Q: What does HISS give for an O vacancy with added NH near the interface of nitrided SiO2 on the polar faces of 4H-SiC (0.9 Å into the amorphous SiO2 from interface 1, the Si face, (0001), of 4H-SiC against nitrided SiO2) (remark: one site in one model; a metastable level in HSE06; the passivant doesn't stay bonded at the defect; the same calculation in HSE06 missed its lab check)?
A: The (-1/-2) charge transition level above the VBM of 4H-SiC is 3.05 eV.